Calculated properties

B-Ta2O5 in C2/c, Ge on Ta's site | hybrid DFT (HSE06) (remark: this charge state isn't settled) | nearest-neighbour distance dNN of Ge (neighbour: O), charge -3: 1.91 Å | Ge off-site displacement, q = -3: 0.18 Å
cubic Y2O3, substitutional Ge impurity at the Y site, substitutional site 8a, coordination number 6 with O ligands, mean bond length at the site 2.28 Å | DFT (r2SCAN) | nearest-neighbour distance dNN of Ge (neighbour: O), charge +1: 1.99 Å | Ge off-site displacement, q = +1: 0.00 Å
rhombohedral TiBaO3, substitutional Ge impurity at the Ba site | DFT (r2SCAN) | nearest-neighbour distance dNN of Ge (neighbour: O), charge +2: 1.82 Å | Ge off-site displacement, q = +2: 1.14 Å | nearest-neighbour distance dNN of Ge (neighbour: O), charge 0: 2.01 Å | Ge off-site displacement, q = 0: 0.81 Å
HfSiO4 in I41/amd, Ge on Si's site | DFT (r2SCAN) (remark: this charge state isn't settled) | nearest-neighbour distance dNN of Ge (neighbour: O), charge +1: 1.72 Å | Ge off-site displacement, q = +1: 0.14 Å
C-type Dy2O3, substitutional Ge impurity at the Dy site, substitutional site 8a, coordination number 6 with O ligands, mean bond length at the site 2.28 Å | DFT (r2SCAN) | nearest-neighbour distance dNN of Ge (neighbour: O), charge +1: 1.99 Å | Ge off-site displacement, q = +1: 0.00 Å
normal spinel Al2MgO4, substitutional Ge impurity at the Mg site | hybrid DFT (HSE06) | nearest-neighbour distance dNN of Ge (neighbour: O), charge +2: 1.77 Å | Ge off-site displacement, q = +2: 0.00 Å | nearest-neighbour distance dNN of Ge (neighbour: O), charge 0: 2.06 Å | Ge off-site displacement, q = 0: 0.02 Å